Formula  Space group  Theory  Remark  Heat of formation [eV per atom]
monoclinic GaAl$_{3}$PSb$_{3}$  Cm  DFT (PBE)  -  -0.24
trigonal cadmium mercury telluride (Cd$_{5}$HgTe$_{6}$)  P3m1  DFT (PBE)  doubtful: it includes the strain energy of another functional's geometry  -0.39
Ni3Cu4  I4/mmm  MACE-MPA-0 (machine-learned potential)  -  0.01
Li8S  Immm  rev-vdW-DF2  doubtful: it includes the strain energy of another functional's geometry  -0.37
cubic calcium tin lead oxide (Ca$_{6}$SnPbO$_{2}$)  Fm-3m  DFT (PBE)  -  -1.60
Zr3CN  R-3  DFT (PBE)  doubtful: it includes the strain energy of another functional's geometry  -1.08
monoclinic hafnium titanium germanide (HfTiGe$_{2}$)  P2$_{1}$/m  PET-MAD-S 1.6 (machine-learned potential)  -  -0.64
orthorhombic niobium hafnium silicide (Nb$_{2}$HfSi$_{6}$)  C222  DFT (r2SCAN)  -  -0.52